Computed values

When ZrTiSnSe6 in P3m1, No. 156 (under uniaxial strain of +1.5% in the [0001] direction) is calculated with DFT (LDA), the density of states N(E) averaged over approximately E_F ± 0.2 eV is 0.125 states/eV per atom. When LiGaSeS in I212121, No. 24 (ε_biax = +1.5% in the (001) plane) is calculated with HSEsol, the min. optical phonon freq. at Γ (imag. as negative) is 89.82 cm^-1. When Sr2ScO3Cl in P4/nmm is calculated with HSE06+BSE, the 589 nm refractive index with excitonic contributions included is 2.002. We ran rev-vdW-DF2 on Y3Pt2Ga in P4/mmm, No. 123 and found that its density of states N(E) averaged over approximately E_F ± 0.2 eV is 0.628 states/eV per atom. When CuAuAg4 in C2/m, No. 12 is calculated with LDA (VWN), the density of states N(E) averaged over approximately E_F ± 0.4 eV is 0.266 states/eV per atom. When V5Ru in Cmmm, No. 65 is calculated with DFT-PBEsol, the density of states N(E) averaged over approximately E_F ± 0.2 eV is 0.968 states/eV per atom, the arithmetic mean of the Voigt and Reuss shear moduli is 67.34 GPa, the E_Hill is 183.9 GPa, the Drude plasma energy ħω_p averaged over directions is 6.224 eV, the direction-averaged resistivity scaling figure of merit (ρ_0λ) is 6.203 10⁻¹⁶ Ω m² and the Poisson's ratio (Voigt–Reuss–Hill average) is 0.365. We ran PET-OMat-S (machine-learned potential) on PbHgS2 in Pmc21, No. 26 and found that its formation enthalpy is -0.26 eV atom⁻¹. We ran PET-OMat-S (machine-learned potential) on Ag2Ni3Zn in P4/mmm, No. 123 and found that its bulk modulus K is 134 GPa. When LaAgMoWO8 in I-4, No. 82 is calculated with hybrid DFT (HSE06), the calculated energy band gap is 4.48 eV. When TlCdRhCl6 in P312 is calculated with DFT (r2SCAN), the min. optical phonon freq. at Γ (imag. as negative) is 31.65 cm^-1. We ran DFT-PBEsol on Ru3Co2Al5 in P4/mmm and found that its phonon-limited in-plane resistivity ρ_ab at 300 K is 8.508 μΩ·cm, its phonon-limited resistivity along the c axis at 300 K is 16.15 μΩ·cm, its e-ph coupling constant is 0.280 and its electron mean free path at 300 K is 10.59 nm. When Y3Ru2In in P4/mmm is calculated with BEEF-vdW, the cell volume per atom is 22.4 Å³ per atom. When CuHg2GaTeS3 in P1, No. 1 is calculated with MACE-MPA-0 (machine-learned potential), the cell volume per atom is 25.1 Å³ per atom. When SnIn2Te4 in R-3m, No. 166 is calculated with r2SCAN+SOC, the density of states N(E) averaged over approximately E_F ± 0.2 eV is 0.246 states/eV per atom. When LaPdBi in F-43m, No. 216 is calculated with hybrid DFT (HSE06) (remark: doubtful: it includes the strain energy of another functional's geometry), the formation enthalpy is -1.25 eV atom⁻¹. When Heusler MnCo2Sn (ε_biax = +3% in the (001) plane) is calculated with hybrid DFT (HSE06), the density of states N(E) averaged over approximately E_F ± 0.2 eV is 0.512 states/eV per atom, the spin polarisation of the electronic states near the Fermi level is -59.63 % and the highest spin moment of any atom is 4.167 Bohr magnetons. When unstrained MnCo2Sn (L2_1, Fm-3m) is measured, the ordered moment is 3.6 μB (for Mn). We ran DFT-PBEsol on mercury(II) metavanadate (HgV2O6) in Amm2, No. 38 (remark: without LO-TO splitting) and found that its highest phonon wavenumber at q = 0 (without LO–TO splitting) is 1055 cm^-1. When ordered MgS0.5Se0.5 in P-4m2, No. 115 is calculated with PET-MAD-S 1.6 (machine-learned potential), the cell volume per atom is 24.5 Å³ per atom. When ordered PbBrI0.5Cl0.5 in Pm, No. 6 is calculated with rSCAN, the calculated energy band gap is 2.77 eV. We ran hybrid DFT (HSE06) on yttrium vanadate (YVO4) in P2/c, No. 13 (lattice fixed to that of InVO4) and found that its average nearest-neighbor distance is 1.794 Å and its mean distance between the yttrium site and the 6 closest atoms is 2.277 Å. When YAlSi2O7 in C2, No. 5 is calculated with DFT (r2SCAN), the formation enthalpy is -3.30 eV atom⁻¹. We ran DFT (r2SCAN) on Cu2ZnIn2Se5 in Cm and found that its calculated density is 5.601 g/cc, its average nearest-neighbor distance is 2.454 Å, its a-axis length is 21.27 Å, its lattice parameter b is 4.104 Å, its lattice parameter c is 5.763 Å and its angle between the a and c axes of the conventional cell is 105.7 deg. When InAl2PBi2 in P3m1, No. 156 (lattice fixed to that of InAl2PSb2) is calculated with r2SCAN+D4, the density of states N(E) averaged over approximately E_F ± 0.2 eV is 0.084 states/eV per atom. We ran DFT-PBEsol on VCuAl2 in P4/mmm, No. 123 and found that its electron-phonon resistivity at 300 K is 9.2 μΩ·cm.